formula, symmetry, case, theory, remark, result
CoNi2Ga6(10-10) surface, P-3m1, 3.5-Å-thick slab, MACE-MPA-0 (machine-learned potential), -, surface energy 1.15 J m-2
InAl2NP2(100) surface, I-4m2, 7.5-Å-thick slab, DFT-r2SCAN, -, electron affinity 3.98 eV
BeAg2SiSe4, I-4, "Br substituting for Se, 1 in 16", DFT-HSE06, -, a-axis lattice constant 5.905 angstrom; c 10.50 angstrom; average nearest-neighbor distance at the 4-coordinate dopant site 2.717 angstrom; change in cell volume per atom 1.914 %
LuVO4, C2/c, "indium-for-vanadium substitution, on 1 of 4 sublattice sites", DFT-HSE06, -, a-axis lattice constant 5.101 angstrom; c 11.05 angstrom; average nearest-neighbor distance at the 4-coordinate dopant site 2.055 angstrom; change in cell volume per atom 5.308 %
ZrRhAg2(100) surface, I4/mmm, 3.8-Å-thick slab, DFT-PBEsol, -, E_vac − E_F 4.12 eV
CoTeS, -, "boron-for-sulfur substitution in a sheet, on 1 of 12 sublattice sites", DFT-HSE06, -, theoretical E_LUMO − E_HOMO 0.000 eV
Pd2Cu4Ag, Cm, -, PET-OMat-S (machine-learned potential), -, arithmetic mean of the Voigt and Reuss shear moduli 39.43 GPa; E_Hill 108.0 GPa; frequency of the highest optical mode at Γ in the computed cell 213.5 1/cm; alloy formation enthalpy from the C2/m parent compounds Pd2Ag5 and Pd2Cu5 38.03 meV atom⁻¹; polycrystalline Poisson's ratio ν (Hill average) 0.370; longitudinal acoustic velocity (polycrystalline average) 4.386 km s⁻¹
MgNiF5, C2/c, -, GAM, not the ground state, theoretical E_LUMO − E_HOMO 0.000 eV
TaO, Pm-3m, "(110) surface, 6.9 Å film", DFT-HSE06, doubtful: it includes the strain energy of another functional's geometry, surface energy 2.99 J m-2
Ti6GaC, R-3, -, PET-OMat-S (machine-learned potential), -, average volume per atom 15.7 Å³ per atom
ZnGa2Se4, Cm, -, rev-vdW-DF2, -, average volume per atom 23.7 Å³ per atom
Ag3SnSb, P21/m, -, DFT-r2SCAN, -, E_form 0.11 eV/atom
Mg2Y(001) surface, I41/amd, 20.6-Å-thick slab, DFT-PBEsol, -, density of electronic states g(E) within roughly 0.2 eV on either side of the Fermi level 1.131 states/eV per atom
PdAg4Zn5(101) surface, P4/mmm, 12.1-Å-thick slab, r2SCAN+SOC, -, density of electronic states g(E) within roughly 0.2 eV on either side of the Fermi level 0.283 states/eV per atom
Ca2YZn3(110) surface, P4/mmm, 5.0-Å-thick slab, DFT-r2SCAN, -, density of electronic states g(E) within roughly 0.2 eV on either side of the Fermi level 0.697 states/eV per atom
Sr2AgGa, P21/m, "neutral Ga vacancy, 32-atom cell", DFT-r2SCAN, -, density of electronic states g(E) within roughly 0.4 eV on either side of the Fermi level 0.666 states/eV per atom